PBE gives PdCo<sub>3</sub>SiGe (Pm) an average distance from the Pd site to its 13 nearest neighbors of 2.672 Å. r2SCAN predicts that VNb<sub>4</sub>Ta<sub>3</sub>N<sub>8</sub> (Cm) ((001)-plane biaxial strain: -1.2%) has a lattice constant a of 16.04 Å, a b of 2.893 Å, a cell length c of 7.653 Å, a density ρ of 10.78 g/cm^3, a ⟨d<sub>NN</sub>⟩ of 2.171 Å and a d<sub>min</sub>(Ta–first shell) of 2.163 Å.